Task: estimate the HSE06@PBE result for the (11-20) surface plane of w-BN (space group P63mc, hexagonal) (thickness t = 5.1 Å).
Answer: E_vac − E_VBM 7.5 eV

Q: What does PBEsol give for ZrVWC2 (space group R3m, rhombohedral)?
A: The formation energy is -0.4 eV per atom.

Q: What does HSE03 give for a neutral vacancy on the arsenic sublattice (site 2 of 3) in Al6PAs3Sb2 (space group Cm, monoclinic) (cell size N_atoms = 36) (remark: doubtful)?
A: The M_tot per cell is 0.990 μ_B.

Q: What does PBEsol give for the (001) surface plane of face-centered cubic Au (thickness t = 12.5 Å)?
A: The work function φ is 5.2 eV.
Measurements on it find a work function of 5.47 eV (fcc, single crystal, (001) face).

Q: What does PET-OMat-S (machine-learned potential) give for Co2PtNiSi4 (space group Pm)?
A: The bulk modulus B0 is 180 GPa.

Q: What does PET-OMat-S (machine-learned potential) give for a neutral platinum interstitial in moncheite (PtTe2) (27-atom supercell, Te-rich conditions) (remark: doubtful: it includes the strain energy of another functional's geometry)?
A: The E_form is 2.8 eV.

Q: What does HSE06 give for CoCl3 (space group P63/mcm, hexagonal)?
A: The theoretical E_gap is 3.0 eV.

Q: What does PBE give for Pd6SiGe2 (space group P-6, hexagonal)?
A: The density of electronic states g(E) within roughly 0.4 eV on either side of the Fermi level is 0.218 states/eV per atom.

Task: estimate the PBEsol result for PdNiTe2Se2 (space group P2/m).
Answer: density of electronic states g(E) within roughly 0.4 eV on either side of the Fermi level 0.496 states/eV per atom

Q: What does PBEsol give for I substituting for Br (site 1 of 2) in Li2BrCl (space group Imma) (1 in 8)?
A: The theoretical maximum bandgap in the neighbourhood of the Fermi energy is 4.576 eV and the theoretical gap between the highest occupied and lowest unoccupied levels is 4.576 eV.

Task: estimate the AM05 result for neutral antisite germanium on the rhodium sublattice in LaRhGe3 (space group Fmm2, orthorhombic) (biaxial ε∥ = +1.2%, (110) plane in the ordered lattice's basis, cell size 25 atoms, μi at pure-element values) (remark: doubtful: it includes the strain energy of another functional's geometry).
Answer: E_form 2.9 eV

Q: What does PBE+D3(BJ) give for Bi2PCl2I (space group Pmn21, orthorhombic)?
A: The formation energy is -0.6 eV per atom.

Task: estimate the LDA result for neutral antisite phosphorus on the arsenic sublattice (site 2 of 4) in ordered GaP0.2As0.8 (space group Cm, monoclinic) (cell size N_atoms = 30).
Answer: theoretical maximum bandgap in the neighbourhood of the Fermi energy 0.637 eV and theoretical gap between the highest occupied and lowest unoccupied levels 0.637 eV
In the lab, undoped GaP0.2As0.8 (alloy, F-43m) shows a band gap of 1.65 eV (300 K, direct, electroreflectance).

Q: What does SCAN give for a neutral vacancy on the sulfur sublattice (site 1 of 4) in HgZnGa4S8 (space group P1, triclinic) (28-atom host supercell, chemical potentials taken from the elemental phases) (remark: doubtful: it includes the strain energy of another functional's geometry)?
A: The E_form is 3.1 eV.

Task: estimate the PBEsol result for the (11-20) surface plane of Li3As (space group P6/mmm, hexagonal) (thickness t = 4.5 Å) (remark: doubtful: it includes the strain energy of another functional's geometry).
Answer: specific surface energy 0.4 J/m²

Task: estimate the WC result for Pd substituting for Co (next to 4 Si and 4 V) in Co3V2Si4 (space group P-3m1) (16.7% Pd).
Answer: density of electronic states g(E) within roughly 0.4 eV on either side of the Fermi level 0.596 states/eV per atom